Computed values

crystal, space group, case, functional, remark, result
bare monoclinic HfO2(001), -, "O atom (in O2; bonded to O, and to 2 Hf of the surface; O-O 1.40 Å, O-surface Hf 2.19 to 2.30 Å) of reacted O3 (split into O2 (on Hf) and O (on Hf and O)), coverage 0.95 per nm²", r²SCAN ΔSCF on r²SCAN+rVV10 geometries, "its lab check passed, but had no case like this; the surface is metastable, as it has a lower form; other products may be lower", ΔBE_initial(O 1s) vs. substrate peak 2.43 eV
the reaction Ru(C6H6)(chd)* → Ru(cyclo[CH2CHCHCHCHCH])(C6H6)* + H* on Ru(0001) precovered with 7.5 H per nm², -, "1.59 nm² cell, chd: 1,3-cyclohexadiene", rev-vdW-DF2, -, breaking C-H bond distance at the TS 1.60 Å; magnitude of the TS imaginary frequency with the slab atoms held fixed 826 cm^-1; q_Bader(ads) at the TS -0.01 e; ZPE correction to the forward barrier -0.15 eV
fluorinated monoclinic ZrO2(-111) surface at a F coverage of 18.0 nm⁻², -, "reaction Zr* + 4 F* + 3 C2H6(g) → Zr vacancy + ZrF(C2H5)3(g) + 3 HF(g) at a top Zr atom (originally bonded to already come out onto the surface, 6.4 Å from its site, and has 6 F), in a rebuilt form of the surface, 1.33 nm² cell", HSE06-D3(BJ)//r²SCAN+rVV10, "r2SCAN+rVV10 missed its lab check on which materials etch; the surface has many rebuilt forms, and lower ones may exist; the surface is metastable, as it has a lower form", overall reaction energy per removed atom 9.74 eV
amorphous SiO2 with 4.1 Si-CH3 per nm², -, "C atom (in C4F5; bonded to 2 F and 2 C) of reacted hexafluorobutadiene (split into C5H3F5 (with CH3 from the slab, with no bond to the surface) and F (on Si)), coverage 0.69 per nm²", PBEsol ΔSCF on r²SCAN+rVV10 geometries, "not checked against measurements; one small patch, and a learned potential made the glass; other products may be lower", C 1s binding energy minus that of C bonded to 2 F and C in gaseous C4F6 -0.62 eV
rutile SnO2, P42/mnm, "C on Sn's site, neutral, C relaxed off the site, like an interstitial beside a vacancy, averaged over directions", r²SCAN + T-matrix and Boltzmann transport, this method missed its lab check, defect concentration for a 10% reduction in lattice thermal conductivity at 300 K 7.5e+18 cm^-3; defect concentration for a 50% reduction in lattice thermal conductivity at 300 K 1e+20 cm^-3
gas-phase reaction InCl2(Me-amd) → InCl(Me-amd) + Cl, -, "Me-amd: N,N'-dimethylacetamidinato", a collision-limit estimate on PBE0-D3(BJ), not checked against measurements, upper bound on log10(k∞/s⁻¹) at 200 °C -26.0; upper bound on log10(k∞/s⁻¹) at 300 °C -18.4; upper bound on log10(k∞/s⁻¹) at 400 °C -13.2
extra O atom at an interstitial site near the amorphous HfO2/amorphous In3GaZn2O8 interface, -, "1.8 Å into the amorphous In3GaZn2O8 from interface 1, bonded to 1 Hf + 1 O at charge +2, bonded to 1 Hf + 2 Zn at charge -2", r²SCAN, one site in one model; one charge is only metastable; the glass itself may hold the carrier; its depth differs with its charge; the same calculation in HSE06 missed its lab check, +2/+1 trap level above the valence band edge of amorphous In3GaZn2O8 -0.23 eV; +2/0 trap level above the valence band edge of amorphous In3GaZn2O8 -0.27 eV; +1/0 trap level above the valence band edge of amorphous In3GaZn2O8 -0.30 eV
the (10-12)[1-210] symmetric tilt grain boundary in hcp Ti, -, -, r²SCAN + Landauer transport, this method missed its lab check, specific resistance 0.898 fΩ m²; average reflection probability R 36.8 %; conductance per area from the Landauer formula 0.4102 ×10¹⁵ S/m²
Si in place of one N atom 2.4 Å below the N-terminated ε-TaN(10-11) surface, -, -, rev-vdW-DF2, this method missed its lab check on pure metals, "substitution energy (Si taken from solid Si, N returned to gaseous NH3 minus 3/2 H2) 5.24 eV; energy of segregation from the corresponding site 4.8 Å deep to this site (negative if favorable) -0.51 eV"
the first transition state in the aqueous cleavage of the Si-N bond of Si(OH)2-NH in the ring Si(OH)2NH(SiH2NH) (a cluster model of silicon nitride) by water, -, "3 further explicit waters, in pure water, associative path; at this point: Si-O forms", B3LYP-D4/C-PCM, -, distance between the central Si and the leaving N 1.963 Å; abs(ν_imag) 96 cm^-1; Si···O distance for the bond being formed 2.353 Å; forming bond–leaving group bond angle 164 degrees
vdW stack of 4 MoS2 monolayers in AbA/BcB/AbA/BaB registry, -, "sites lettered from the bottom, anions in capitals", r²SCAN+rVV10, not checked against measurements, "E_b per interface 22.12 meV/Å^2; out-of-plane potential difference (top minus bottom, in vacuum) 0.9 mV; out-of-plane 2D polarization (positive upward) 0.008 pC/m"
"Y-substituted Al0.67Sc0.33N in the layered hexagonal phase, kept flat, with Y at 2.08% cation-site occupancy", -, "stress-free, one quasi-random Al31Sc16YN48 cell", r²SCAN+rVV10, not checked against measurements, a 3.446 Å; c-axis length 4.296 Å